Computed values

Task: estimate the r2SCAN+rVV10 result for the reaction [CH3O3S]* + Mo(CO)6 → [CH3O3S]Mo(CO)5* + CO at a full inhibitor layer of methanesulfonic acid (bound by MeSO3H → CH3SO3* + ½ H2; 6.1 per nm²) on clean W(110) (1.48 nm² periodic slab model).
Answer: Bader partial charge on the reacting O atom in the transition-state structure -1.39 e, Bader partial charge on the reacting Mo atom in the transition-state structure 1.42 e and Bader partial charge on the reacting C atom in the transition-state structure 1.19 e

Q: What does r2SCAN meta-GGA give for a Zn atom (bonded to 4 O; 3.44 Å from the defect) at interstitial H (charge -1; as a hydroxyl; nearest metals In at 2.5 Å, In at 2.6 Å, In at 2.8 Å, In at 2.8 Å and Zn at 3.4 Å) in amorphous 10:1:1 indium-gallium-zinc oxide (remark: such values missed their lab check; a learned potential made the glass; it may ionize in a larger cell; metals trap two of the electrons, and in HSE06 such forms are almost never as stable as charge +1; the sign means little, as η is near 1)?
A: The C_Q(⁶⁷Zn) is -17.4 MHz and the electric-field-gradient (EFG) asymmetry η is 0.91.

Q: What does a collision-limit estimate on PBE0-D3(BJ) give for the gas-phase reaction Sn(EtCp)2 → Sn(EtCp) + EtCp (remark: not checked against measurements)?
A: The upper bound on log10(k∞/s⁻¹) at 200 °C is -7.8, the upper bound on log10(k∞/s⁻¹) at 300 °C is -2.9 and the upper bound on log10(k∞/s⁻¹) at 400 °C is 0.7.

Q: What does CCSD(T)//ωB97X-D3(BJ) give for the gas-phase dissociative electron attachment e⁻ + NiCpH → NiCp⁻ + H (remark: not checked against measurements; a ground state's spin is unsure)?
A: The thermochemical threshold E_th(0 K) is 2.03 eV.